Computed values

According to r2SCAN+rVV10, a surface Al atom (bonded to 4 O, and to F of the adsorbate; 3.0 Å below the adsorbate-free surface's top heavy atom) beside reacted HF (split into F (on Al) and H (on O)) on amorphous Al2O3 with 7.2 F per nm² (coverage 0.90 per nm²) (remark: one small patch, and a learned potential made the glass; the surface is metastable, as it has a lower form; other products may be lower) has a d_min(Al–O) of 1.76 Å, a largest bonded Al–O distance of 1.87 Å and an Al–F(ads) bond length of 2.13 Å.
According to r2SCAN meta-GGA, Pca2₁ HfO₂ with Lu on 6.25% and Ta on 6.25% of the cation sites (no applied stress, one quasirandom Hf₂₈Lu₂Ta₂O₆₄ supercell, lowest-energy route found for polarity inversion of 32 f.u., path unconstrained) (remark: not checked against measurements) has a ferroelectric switching energy barrier of 64.1 meV per formula unit.
At the DFT (PBEsol) level, tetragonal (P42/nmc) Hf0.5Zr0.5O2 with Al on 6.25% of the cation sites, compensating vacancies on 1.56% of the O sites and uncompensated vacancies on 3.12% of the O sites (stress-free, one quasi-random Hf15Zr15Al2O61 cell) (remark: the same calculation in r2SCAN+rVV10 missed its lab check) shows an E − E_Pca2_1 of 21.5 meV per formula unit.
According to binary-encounter-Bethe (BEB) theory on Hartree-Fock orbitals with an ωB97M-V threshold, gaseous C2F4 (name: tetrafluoroethylene) (remark: not checked against measurements) has an electron collisional ionisation rate coefficient in a Maxwellian plasma with kT_e = 2 eV of 6.5e-17 m³/s, an electron collisional ionisation rate coefficient in a Maxwellian plasma with kT_e = 3 eV of 5.3e-16 m³/s, an electron collisional ionisation rate coefficient in a Maxwellian plasma with kT_e = 5 eV of 3.9e-15 m³/s and an electron collisional ionisation rate coefficient in a Maxwellian plasma with kT_e = 10 eV of 2.6e-14 m³/s.
According to harmonic transition-state theory on rev-vdW-DF2, TiN(100), N/Ti-terminated: cyclo[CH₂CH₂CH₂CH₂CH]* → cyclo[CH₂CH₂CH₂CHCH]* + H* (remark: this method missed its lab check on barriers) has a log₁₀ of the forward rate constant kf (s⁻¹) at 200 °C of 3.2, a log₁₀ of the forward rate constant kf (s⁻¹) at 300 °C of 5.0, a log₁₀ of the forward rate constant kf (s⁻¹) at 400 °C of 6.3 and a 300 °C reverse rate constant per site at unit coverages, log10(k/s⁻¹) of 8.6.
According to DFT (PBEsol), a Hf-on-Mg substitution in MgO (magnesium oxide) (in the q = +2 charge state) has an onsite force constant Φii of the hafnium atom along any direction of 27.9 eV/Å².
At the HSE06 hybrid DFT level, a substitutional Te atom in Si (total magnetic moment 0 μB for q = +2 and 1 μB for q = +1) (remark: such barriers missed their lab check, and real ones can be far lower) shows a ΔEb for e⁻ capture (Marcus), initial charge state +2 of 1.34 eV.
At the transition-state theory on optB88-vdW//r2SCAN+rVV10 level, tricarbonyl(trimethylenemethane)ruthenium adsorbed on a full inhibitor layer of 3-hexyne (bound by hexyne → C6H9* + ½ H2; 3.4 per nm²), less one molecule per cell, on clean cobalt (0001) surface (simulation cell cross-section 1.47 nm²) (remark: not checked against measurements; the reference layer relaxed to a lower form; with estimated vibrations) shows an Arrhenius E_des for intact molecular desorption at 250 °C of 0.87 eV, a log10 of the molecular desorption rate constant in s⁻¹ at 150 °C of 8.1, a log10 of the molecular desorption rate constant in s⁻¹ at 250 °C of 10.1 and a log10 of the molecular desorption rate constant in s⁻¹ at 350 °C of 11.4.
According to RPBE, I2/Cu(111), clean surface (coverage 1.14 per nm², reacted: split into 2 × I (on Cu), 1 I-I bond opened) (remark: the same calculation in r2SCAN+rVV10 missed its lab check) has a reactive adsorption energy from the gas (negative if exothermic) of -2.64 eV.
According to HSE06 hybrid DFT, an N vacancy near the interface of pseudomorphic Al₀.₂₅Ga₀.₇₅N on GaN(0001) (1.6 Å into the Al0.25Ga0.75N from interface 2, the N face, (000-1), of GaN against Al0.25Ga0.75N, at a site bonded to 1 Al + 3 Ga) (remark: one site in one model; shallow levels aren't counted) has a thermodynamically stable charge state for EF at the GaN valence band maximum of 3 e and an equilibrium charge state with EF at the conduction band edge of GaN of 0.00 e.
At the rev-vdW-DF2//r2SCAN+rVV10 level, the reaction O-H* + MoCl5 → O-MoCl4* + HCl at a full inhibitor layer of pivalic acid (bound by tBuCOOH + OH* → C5H9O2* + H2O; 2.8 per nm²) on amorphous SiO₂ surface bearing 4.1 OH groups per nm² (simulation cell cross-section 1.45 nm²) (remark: not checked against measurements; one patch of a glass that a learned potential made; the slab has a lower form) shows a TS energy relative to separated reactants of 1.14 eV, an activation barrier relative to the adsorbed state of 1.90 eV, an ETS(inhibited) − ETS(uninhibited), each at its best site of 1.45 eV, an energy of the adsorbed products relative to the separated reactants of -0.37 eV and a reaction energy including product desorption, relative to the separated reactants of -0.12 eV.
According to HISS, a threefold-coordinated Si atom bonded to two Ge and one O close to the interface between a HfO₂/SiO₂ bilayer and Si₀.₇₅Ge₀.₂₅(001) epitaxially strained to Si (0.4 Å into the Si0.75Ge0.25 from interface 4, the lower (001) face of Si0.75Ge0.25 against SiO2, total charge -1, reaction: Si-H + H in a bond of the channel → bare Si + H2) (remark: one path at one site in one model; the bonds that change differ from those named; the same calculation in HSE06 missed its lab check) has an energy of the initial state relative to the neutral dangling bond alone, H2 in the gas and an electron at the conduction edge of Si0.75Ge0.25 of -1.08 eV and an energy of the transition state relative to the neutral dangling bond alone, H2 in the gas and an electron at the conduction edge of Si0.75Ge0.25 of 0.71 eV.
According to rev-vdW-DF2, CH₃CH₂CH₂(ads) → CH₃CH₂CH(ads) + H(ads) on the Ru(0001) surface (remark: not checked against measurements) has a ΔE of reaction with adsorbates at infinite separation of -0.47 eV.
According to transition-state theory on rev-vdW-DF2//r2SCAN+rVV10, bis(ethylbenzene)molybdenum adsorbed on a full inhibitor layer of (dimethylamino)trimethylsilane (bound by SiMe3(NMe2) → SiC5H14N* + ½ H2; 2.0 per nm²), less one molecule per cell, on bare W(110) (1.48 nm² cell) (remark: not checked against measurements; a structure isn't fully relaxed; with estimated vibrations) has an Arrhenius E_des for intact molecular desorption at 250 °C of 2.28 eV, a log10 of the molecular desorption rate constant in s⁻¹ at 150 °C of -7.3, a log10 of the molecular desorption rate constant in s⁻¹ at 250 °C of -2.1 and a log10 of the molecular desorption rate constant in s⁻¹ at 350 °C of 1.4.
According to r2SCAN meta-GGA, a Zn atom (bonded to 4 O; 3.24 Å from the defect) at interstitial H (charge -1; as H on metal; nearest metals Zn at 1.7 Å, Zn at 1.7 Å, Zn at 2.6 Å, In at 3.0 Å and Zn at 3.1 Å) in In-Zn-O in the amorphous phase (In:Zn at. ratio 1:3) (remark: not checked against measurements; a learned potential made the glass; usually not the lowest form at this charge; includes a lasting rearrangement of the glass; without the cell's charged background, about 0.2 eV higher per unit of positive charge; with the core hole its sign may differ) has a ΔEB(Zn 1s, initial state) with respect to the pristine-film Zn average of -0.22 eV and an initial-state zinc 1s core-electron binding energy minus that of the same atom without the defect of 0.07 eV.
At the r2SCAN+rVV10 level, the band of the antisymmetric N-H stretch of weakly hydrogen-bonded NH2 bonded to Si (one mode per cell) at the reacting site before the step N-H* + SiH2I2 → N-SiH2I* + HI on β-Si3N4(0001) with 6.0 NH2 and 6.0 NH per nm² (1.5 nm² cell) (remark: such values missed their lab check in r2SCAN+rVV10) shows a harmonic normal-mode frequency of 3601 1/cm and an ω_harm (D in place of H) of 2654 1/cm.